Computed values

r2SCAN+rVV10 run on OY₃ (R3̄c, #167) finished: net magnetic moment = 0.0 μB/atom
HSE06+D3 run on InTe₃Y (Cmc2₁, #36) finished: net magnetic moment = 0.0 μB/atom